Computed values

When atomic H adsorbed on amorphous InGaZnO4 with 6.9 OH per nm² (coverage 0.86 per nm²) is calculated with r2SCAN+rVV10 (remark: a self-trapped state could be lower; the gap nearly closes, so it's sensitive to the cell and method; one small patch, and a learned potential made the glass; the surface is metastable, as it has a lower form; a bond of the surface opens), the E_c^nl contribution to E_ads is -0.09 eV, the change in vibrational zero-point energy (ZPE) due to adsorption is 0.31 eV and the highest adsorbate harmonic frequency is 3696 cm-1.

We ran r²SCAN on the point defect As_i in MgAl2O4 spinel (remark: the spin is unsure; a lower state may be missing) and found that its As local moment for q = +2 (PAW sphere) is 0.38 μB and its As local moment for q = 0 (PAW sphere) is 0.37 μB.

We ran RPBE on rescaled r2SCAN geometries on a free-standing 0.62 nm thick (111) film of NiSi2 [Fm-3m] (6 atomic layers, both faces Si-terminated and cut 0.78 Å above the next Ni layer) (remark: a slightly lower magnetic state may exist) and found that its N(E_F) is 0.735 states/(eV atom).

We ran r2SCAN on r2SCAN+rVV10 geometries on a vacuum-separated ZrO2 (111) slab containing 2 cation planes and constructed from the non-centrosymmetric orthorhombic structure (space group Pca2_1) (top and bottom surfaces each with 4 adsorbed H2O per 46 Å² cell, polar direction c) (remark: the same calculation in r2SCAN+rVV10 missed its lab check; includes the effect of the field from its faces' net charge) and found that its reaction energy per H2O taken up by the bare film (negative if exothermic) is -1.096 eV.

When an O atom (bonded to 2 In and 2 Ga at 1.92 to 2.19 Å) in amorphous In-Ga-Zn oxide (In:Ga:Zn = 2:1:1) (defect-free, quenched sample 2) is calculated with LAK on r2SCAN geometries (remark: such values missed their lab check; a learned potential made the glass), the nuclear quadrupole coupling constant C_Q of ¹⁷O is -2.47 MHz.

We ran r2SCAN+rVV10 on the reaction [C5H9O2]* + HfCl4 → Cl* + [C5H9O2]HfCl3 at a full inhibitor layer of pivalic acid (bound by tBuCOOH + OH* → C5H9O2* + H2O; 2.8 per nm²), less one molecule per cell, on amorphous SiO2 with 4.1 OH/nm² (supercell area of 1.45 nm²) (remark: one patch of a glass that a learned potential made; the slab has a lower form) and found that its Bader charge on the reacting Si atom in the transition state is 3.32 e, its Bader charge on the reacting O atom in the transition state is -1.37 e, its Bader charge on the reacting Hf atom in the transition state is 2.53 e and its Bader charge on the reacting Cl atom in the transition state is -0.67 e.

When a Mo atom (bonded to 2 O and 2 Cl, and to Ru of the surface) of intact adsorbed MoO2Cl2 on pristine ruthenium (0001) substrate (areal coverage of 0.99 per square nanometer) is calculated with r2SCAN ΔSCF on r2SCAN+rVV10 geometries (remark: not checked against measurements; partly dissociated, with a bond stretched by over 18%; at best metastable, as a reacted form is lower; less sure for a transition metal in a compound), the work-function-corrected Mo 3d5/2 BE shift (adsorbate-free surface Φ added) relative to Mo coordinated by 2 O and 2 Cl in gas-phase MoO2Cl2 is -5.50 eV, the Mo 3d5/2 initial-state CLS (vs. Mo bonded to 2 O and 2 Cl in gas-phase MoO2Cl2, adsorbate-free surface work function added) is -1.60 eV and the final-state (screening) part of the Mo 3d5/2 shift (relative to Mo bonded to 2 O and 2 Cl in gaseous MoO2Cl2, after adding the adsorbate-free surface's work function) is -3.90 eV.

We ran PBEsol on Y-doped wurtzite GaN with Y on 50% of cation sites (stress-free, one Ga24Y24N48 SQS, homogeneous ferroelectric reversal along the path through the layered-hexagonal nonpolar reference) and found that its spontaneous polarization P_s (half the switched charge along c) is 83.4 μC/cm2.

We ran HSE06-D3//r2SCAN+rVV10 on adsorbed Cl2 on 4H-SiC(0001):H with every surface Si site bearing one H (coverage 1.02 × 10¹⁴ cm⁻², molecular state) (remark: not checked against measurements) and found that its energy of adsorption, negative when adsorption is favorable is -0.21 eV.

We ran binary-encounter-Bethe (BEB) theory on Hartree-Fock orbitals with an ωB97M-V threshold on gaseous Cl2 (name: chlorine) (remark: not checked against measurements) and found that its total electron ionization cross section at 12 eV is 0.112 Å², its total electron ionization cross section at 15 eV is 0.754 Å², its total electron ionization cross section at 20 eV is 2.27 Å², its total electron ionization cross section at 30 eV is 4.35 Å², its total electron ionization cross section at 50 eV is 6.03 Å² and its total electron ionization cross section at 70 eV is 6.35 Å².

When a wurtzite Al0.67Sc0.33N(0001) thin-film capacitor with its top and bottom Pt(111) electrodes shorted together (8 cation planes thick, ordered alloy with zigzag chains of the rarer cation, fcc Pt strained to fit the film, abrupt single-domain model, with Al in place of all the outermost cations at its top interface, polarized away from the top interface) is calculated with PBEsol on r2SCAN+rVV10 geometries (remark: the same calculation in HSE06 missed its lab check), the Φ_n (P pointing away from the interface) is 1.63 eV, the φ_Bn at the interface where P points from the film into the electrode is 1.84 eV, the hole barrier height for polarization directed away from the interface is 1.19 eV and the hole injection barrier at the electrode to which the polarization points is 0.98 eV.

We ran rev-vdW-DF2//r2SCAN+rVV10 on atomic F adsorbed on GaN(0001), with three Cl for every four top Ga atoms (coverage 0.95 per nm², reacted: on 1 Ga, Cl came loose from the slab, and in the surface 5 Ga-Cl bonds opened and 3 Ga-Cl bonds formed) (remark: not checked against measurements; the slab has an unscreened polarization field; other products may be lower) and found that its E_ads for reactive adsorption from the gas phase (negative if exothermic) is -2.84 eV.